First-principles data

Calculations on TlCa$_2$AcSe$_4$ (P2/m) with r²SCAN+rVV10 yield a volume of 29.3 Å³ per atom.

Calculations on V2O3 (P-1) with r²SCAN+U shifted to the HSE06 gap yield a refractive index at 589 nm (at 57° from b) of 2.28, a refractive index at 589 nm (perpendicular to the ab plane) of 2.56 and a refractive index at 589 nm (at 28° from a) of 2.80.

Calculations on NaAgCl$_2$ (R$\bar{3}$m) with r2SCAN yield a mean electron effective mass of 0.38 electron masses.

With r2SCAN, we obtain for Sr$_6$CuZn (Amm2) a resistivity times mean free path along worst axis of 44.6 ×10⁻¹⁶ Ω m² and a spin polarisation of current of 10 %.

Calculations on ScTiSnN (P6$_3$mc) with HSE06 yield a calculated band gap of 0.00 eV.

With r²SCAN+U, we obtain for RbCoPuCl$_6$ (P312) a nearest neighbours (Co–Cl) of 2.48 Å, a nearest neighbours (Pu–Cl) of 2.73 Å and a nearest neighbours (Rb–Cl) of 3.30 Å.

Calculations on Pd2IrTe6 (C2/m) with r²SCAN+rVV10 yield a reflectance (450 nm) of 47 %, a reflectance (550 nm) of 50 %, a reflectance (633 nm) of 52 % and a reflectance (650 nm) of 53 %.

Calculations on BaAsS$_3$ (P2$_1$/c) with r²SCAN+rVV10 yield a hole mass (at 19° from the normal to the ab plane) of 1.4 m_e, a hole mass (at 19° from a) of 2.4 m_e and a hole mass (along b) of 4.4 m_e.

Calculations on Mn6OF11 (Cm) with r²SCAN+U shifted to the HSE06 gap yield a refractive index at long wavelengths of 1.67, an electronic permittivity of 2.80, a refractive index at 589 nm of 1.69, a birefringence at long wavelengths of 0.227, a birefringence at 589 nm of 0.527 and an onset of direct absorption at 1 per μm of 1.99 eV.

Calculations on C$_{16}$H$_{15}$BrN$_2$OS$_2$ (P$\bar{1}$) with r²SCAN+rVV10 yield a mean Bader basin volume (C) of 10.4 Å³, a mean Bader basin volume (H) of 6.0 Å³, a mean Bader basin volume (O) of 13.3 Å³, a mean Bader basin volume (N) of 12.4 Å³, a mean Bader basin volume (S) of 28.1 Å³ and a mean Bader basin volume (Br) of 35.9 Å³.

With r²SCAN+rVV10, we obtain for AgBi2SnSe4 (P2/m) a states at Fermi level with spin-orbit coupling of 0.31 per eV per atom.

Calculations on Zn$_4$MnSe$_5$ (Cm) with r2SCAN yield a gap slope with pressure of 59.5 meV/GPa, a calculated gap slope with log volume of -3.72 eV, a calculated least direct gap slope with log volume of -3.72 eV, a log moment slope with log volume of 0.11 and a hydrostatic bulk modulus of 62.5 GPa.